DFT results

Q: What does HSE06 ΔSCF on r2SCAN geometries give for the Sn-Li pair (Sn_Hf–Li_i) in m-HfO2 (charge -1, atom: O with 1 Li at 1.93 Å and 3 Hf at 2.14 to 2.25 Å, 1.9 Å from the defect) (remark: such values missed their lab check)?
A: The O 1s core-level shift relative to the same site in the perfect crystal is -0.78 eV and the O 1s binding energy minus its site-averaged value in the defect-free lattice is -0.52 eV.

Task: estimate the PBEsol ΔSCF on r2SCAN+rVV10 geometries result for a surface O atom (bonded to H and 2 La, and to Zn of the adsorbate; level with the adsorbate-free surface's top heavy atom; one of 3 alike) beside the adsorbed product of the step O-H* + ZnEt2 → O-ZnEt* + C2H6 on hydroxylated hexagonal La2O3(0001), with 10.0 OH per nm² (coverage 0.83 per nm²) (remark: its lab check passed, but had no case like this; one of several forms of this termination; the surface is metastable, as it has a lower form; the substrate's O line converged slowly; the product may have lower forms; a little less sure, as it converged slowly).
Answer: O 1s chemical shift referenced to the substrate's own O 1s line 2.61 eV

Task: estimate the HSE06 ΔSCF result for an O atom (bonded to 4 Zr at 2.06 to 2.38 Å; 3.3 Å from the defect's centre; 2.6 Å into the amorphous ZrO2 from the interface) at interstitial H (charge +1; 2.4 Å into the amorphous ZrO2 from the interface) in a stack of bilayer of a-ZrO2 on top of a-Al2O3 (remark: atoms' shifts narrowly missed their lab check; one small model of the interface).
Answer: O 1s binding energy shift with respect to the same atom without the defect 0.37 eV

Task: estimate the r2SCAN ΔSCF on r2SCAN+rVV10 geometries result for an O atom (bonded to C and Al, and to Si of the surface) of intact adsorbed AlMe2(OiPr) on bare α-quartz SiO2(0001), closed by siloxane bridges (coverage 0.70 per nm²) (remark: not checked against measurements).
Answer: O 1s CLS vs. the central O of C–O–Al in gaseous Me2AlOiPr 1.15 eV, initial-state part of the O 1s shift (relative to O bonded to C and Al in gaseous AlMe2(OiPr)) 1.90 eV and final-state (screening) part of the O 1s shift (relative to O bonded to C and Al in gaseous AlMe2(OiPr)) -0.75 eV

Q: What does LAK ΔSCF on r2SCAN geometries give for an O atom (neighbours Zn at 1.98 Å (which has 4 O), In at 2.15 Å (5 O), In at 2.21 Å (6 O), In at 2.22 Å (5 O)) in amorphous InZnO_x (In/Zn = 2/1) (defect-free, quenched sample 8) (remark: not checked against measurements; a learned potential made the glass)?
A: The O 1s core-level binding energy shift relative to the O average in the defect-free film is 0.02 eV.

Q: What does r2SCAN ΔSCF on r2SCAN+rVV10 geometries give for an O atom (bonded to H and O) of intact adsorbed H2O2 on bare GaAs (110) substrate (coverage 0.74 per nm²) (remark: not checked against measurements; at best metastable, as a reacted form is lower; less sure, as electrons probably drifted into a level that the hole pulls down)?
A: The O 1s core-level shift with respect to O bound to H and another O in gaseous H2O2 is -3.15 eV and the final-state term of the O 1s core-level binding energy shift relative to the free H2O2 molecule, O bonded to H and O is -3.90 eV.

Q: What does HSE06 ΔSCF give for an O atom (bonded to 1 Si at 1.54 Å and 1 Ga at 1.85 Å with an angle of 155°; 2.6 Å from the defect's centre; 1.0 Å into the amorphous SiO2 from the interface at the Ga face (0001) of GaN) at an O vacancy (charge +2; 0.7 Å into the amorphous SiO2 from the interface at the Ga face (0001) of GaN) in a stack of SiO2 on polar-face GaN (remark: atoms' shifts narrowly missed their lab check; one small model of the interface)?
A: The O 1s binding energy shift with respect to the same atom without the defect is 2.38 eV.

Q: What does r2SCAN ΔSCF give for Al on Ti's site next to Y on Ti's site in anatase TiO2 in I41/amd (charge 0, atom: O with 1 O at 1.50 Å, 1 Al at 1.90 Å, 1 Ti at 2.13 Å and 1 Y at 2.28 Å, 1.9 Å from the defect) (remark: such values missed their lab check)?
A: The E_B(O 1s) − E_B(O 1s, perfect crystal) is 2.78 eV, the O 1s BE shift due to initial-state effects, relative to the perfect lattice is 2.22 eV and the final-state contribution to the O 1s core-level shift relative to the perfect crystal is 0.56 eV.

Task: estimate the HSE06 ΔSCF on r2SCAN geometries result for an O atom (neighbours Ga at 1.85 Å (which has 5 O), Ga at 1.97 Å (4 O), In at 2.17 Å (5 O), In at 2.54 Å (6 O); 2.48 Å from the defect) at an O vacancy holding two H (charge 0; as two H on metals; the missing O was bonded to 2 In and 2 Ga; nearest metals Ga at 2.2 Å, Ga at 2.2 Å, In at 2.3 Å, In at 2.8 Å and In at 3.4 Å) in amorphous InGaO_x (In/Ga = 1/1) (remark: not checked against measurements; a learned potential made the glass).
Answer: O 1s core-level binding energy shift relative to the O average in the defect-free film -0.54 eV

Task: estimate the r2SCAN ΔSCF on HSE06 geometries result for an O atom (bonded to 1 H at 0.96 Å and 1 Si at 1.61 Å with an angle of 117°; bonded to the added H; 1.8 Å into the amorphous SiO2 from the interface) at interstitial H (charge +1; 2.3 Å into the amorphous SiO2 from the interface) in a stack of bilayer of a-Al2O3 on top of a-SiO2 (remark: atoms' shifts narrowly missed their lab check; one small model of the interface; includes a wider rearrangement of the stack; includes this model's interface dipole).
Answer: O 1s BE shift (reference: mean peak position inside the amorphous Al2O3, defect absent) 0.94 eV

Task: estimate the HSE06 ΔSCF on r2SCAN+rVV10 geometries result for an O atom (in C9H17N2O3Zr; bonded to 2 O) of the adsorbed product of the step O-Zr(C5H5)(NMe2)2* + O3 → O-Zr(C5H5)(NMe2)(NMeCH2-OOOH)* (earlier: ZrCp(NMe2)3 binds at O-H and loses NMe2 as HNMe2) on hydroxylated monoclinic ZrO2(-111) surface (4.5 bridging OH/nm²) (coverage 0.75 per nm²) (remark: not checked against measurements; the product may have lower forms; less sure, as electrons probably drifted into a level that the hole pulls down).
Answer: O 1s CLS vs. O bonded to 2 O in gas-phase O3 -7.89 eV

Q: What does HSE06 ΔSCF give for an O atom (bonded to 1 Al at 1.80 Å and 2 Hf at 2.08 to 2.24 Å; 2.4 Å from the defect's centre; 0.8 Å into the amorphous HfO2 from the interface) at interstitial H (charge -1; 0.2 Å into the amorphous HfO2 from the interface) in a stack of bilayer of a-HfO2 on top of a-Al2O3 (remark: atoms' shifts narrowly missed their lab check; one small model of the interface; includes a wider rearrangement of the stack)?
A: The O 1s BE shift (reference: mean peak position inside the amorphous HfO2, defect absent) is 0.02 eV.

Q: What does PBEsol ΔSCF on r2SCAN+rVV10 geometries give for an O atom (in C4H10AlO; bonded to C and Al, and to Zn of the surface) of the adsorbed product of the step O-H* + AlMe2(OiPr) → O-AlMe(OiPr)* + CH4 on hydroxylated wurtzite ZnO(0001), with 5.6 bridging OH per nm² (coverage 0.92 per nm²) (remark: not checked against measurements; the slab has an unscreened polarization field; the product may have lower forms)?
A: The O 1s CLS vs. the central O of C–O–Al in gaseous Me2AlOiPr is -2.05 eV.

Q: What does r2SCAN ΔSCF give for an O atom (neighbours Zn at 1.90 Å (which has 4 O), Zn at 1.98 Å (4 O), Zn at 2.04 Å (4 O), Zn at 2.05 Å (5 O)) in amorphous InZnO_x (In/Zn = 1/3) (defect-free, quenched sample 5) (remark: not checked against measurements; a learned potential made the glass)?
A: The O 1s core-level binding energy shift relative to the O average in the defect-free film is -0.24 eV.

Task: estimate the r2SCAN ΔSCF on r2SCAN+rVV10 geometries result for an O atom (bonded to C; one of 3 alike) of intact adsorbed Cr(CO)6 on clean (110) surface of molybdenum (coverage 0.89 per nm²) (remark: not checked against measurements; a charge-transfer final state, so the main line may lie higher).
Answer: O 1s binding energy shift relative to O bonded to C in gas-phase Cr(CO)6 (work function of the adsorbate-free surface added) -2.51 eV and O 1s BE shift due to final-state effects, referenced to O bound to C in Cr(CO)6 vapor (WF of the adsorbate-free surface added to the BE) -2.27 eV

Task: estimate the PBEsol ΔSCF on HSE06 geometries result for an O atom (bonded to 2 Al at 1.69 to 1.71 Å with an angle of 121°; 3.2 Å from the defect's centre; 2.4 Å into the amorphous Al2O3 from the interface) at a Si dangling bond (backed by two Si and one O) (charge 0; spin moment 1 μB; 0.6 Å into the Si from the interface) in a stack of (001)Si/Al2O3 structure (remark: atoms' shifts narrowly missed their lab check; one small model of the interface; the mean of any spin-split line).
Answer: O 1s binding energy shift with respect to the same atom without the defect -0.12 eV